DFT results

r2SCAN meta-GGA predicts that HfNi2Si2 in No. 139 has a ρλ along the c-axis of 7.109 10⁻¹⁶ Ω m².
DFT (PBEsol) gives LaZnSi3 in No. 119 a ρλ along the c-axis of 13.96 10⁻¹⁶ Ω m².
r2SCAN meta-GGA gives HfTiNbC3 in No. 107 a ρλ along the c-axis of 12.13 10⁻¹⁶ Ω m².
DFT (PBEsol) gives CaZrPt2Al in I-4m2 a ρλ along the c-axis of 20.73 10⁻¹⁶ Ω m².
r2SCAN meta-GGA gives AuCuAg in P3m1 a ρλ along the c-axis of 9.397 10⁻¹⁶ Ω m².
DFT (PBEsol) predicts that Hf3Ru2Ni in No. 123 (fixed Hf3Ru2Ir cell) has a ρλ along the c-axis of 8.917 10⁻¹⁶ Ω m².
DFT (PBEsol) gives Zr2RuN3 in No. 164 (fixed Zr2NbN3 cell) a ρλ along the c-axis of 10.16 10⁻¹⁶ Ω m².
DFT (PBEsol) predicts that SrSi in R-3m has a ρλ along the c-axis of 78.41 10⁻¹⁶ Ω m².
r2SCAN meta-GGA gives SrScPd2Al in No. 119 a ρλ along the c-axis of 17.83 10⁻¹⁶ Ω m².
r2SCAN meta-GGA gives SrPd3Au2 in No. 191 a ρλ along the c-axis of 13.05 10⁻¹⁶ Ω m².
r2SCAN meta-GGA predicts that YSc2GaO in No. 123 has a ρλ along the c-axis of 13.08 10⁻¹⁶ Ω m².
r2SCAN meta-GGA predicts that ScNiZn4 in P-6m2 (on the lattice of YNiZn4) has a ρλ along the c-axis of 9.987 10⁻¹⁶ Ω m².
r2SCAN meta-GGA gives LiAu2ZnAl in P3m1 a ρλ along the c-axis of 8.564 10⁻¹⁶ Ω m².
r2SCAN meta-GGA gives CaCu3B2 in P6/mmm a ρλ along the c-axis of 7.750 10⁻¹⁶ Ω m².
r2SCAN meta-GGA gives LuScTe in No. 129 a ρλ along the c-axis of 20.81 10⁻¹⁶ Ω m².
DFT (PBEsol) gives PdCu5 in No. 189 (fixed PdZn5 cell) a ρλ along the c-axis of 9.532 10⁻¹⁶ Ω m².
r2SCAN meta-GGA predicts that NbTa2W3 in No. 123 has a ρλ along the c-axis of 7.236 10⁻¹⁶ Ω m².
r2SCAN meta-GGA gives CaAg2Sn in P4/mmm a ρλ along the c-axis of 7.084 10⁻¹⁶ Ω m².
r2SCAN meta-GGA gives La2NiGaC in P4/mmm a ρλ along the c-axis of 10.90 10⁻¹⁶ Ω m².
r2SCAN meta-GGA predicts that CaZr2Pd2 in No. 139 has a ρλ along the c-axis of 22.47 10⁻¹⁶ Ω m².
r2SCAN meta-GGA predicts that EuGe2-type barium disilicide (under 4 GPa pressure) has a ρλ along the c-axis of 28.45 10⁻¹⁶ Ω m².
DFT (PBEsol) predicts that LaIr2B2C in I4/mmm has a ρλ along the c-axis of 16.38 10⁻¹⁶ Ω m².
r2SCAN meta-GGA gives heazlewoodite (nickel subsulfide) a ρλ along the c-axis of 17.67 10⁻¹⁶ Ω m².
DFT (PBEsol) predicts that AuB in P4/nmm (on the lattice of IrB) has a ρλ along the c-axis of 5.778 10⁻¹⁶ Ω m².
DFT (PBEsol) gives Ba3MgAg2 in No. 123 (fixed Ca3MgAg2 cell) a ρλ along the c-axis of 12.09 10⁻¹⁶ Ω m².
r2SCAN meta-GGA gives Pt3Al in No. 187 a ρλ along the c-axis of 17.91 10⁻¹⁶ Ω m².
DFT (PBEsol) gives ScInO in No. 166 a ρλ along the c-axis of 39.70 10⁻¹⁶ Ω m².
DFT (PBEsol) gives Ca2Ag3La in No. 123 (fixed Ca2Mg3La cell) a ρλ along the c-axis of 16.76 10⁻¹⁶ Ω m².
DFT (PBEsol) gives La2Cu2SbP in No. 187 (fixed La2Pt2SbP cell) a ρλ along the c-axis of 21.43 10⁻¹⁶ Ω m².
r2SCAN meta-GGA gives Ba2Au3 in R-3m a ρλ along the c-axis of 25.00 10⁻¹⁶ Ω m².
DFT (PBEsol) gives Ta5Cu in No. 123 a ρλ along the c-axis of 13.83 10⁻¹⁶ Ω m².
r2SCAN meta-GGA gives LuTiSi in No. 129 a ρλ along the c-axis of 34.10 10⁻¹⁶ Ω m².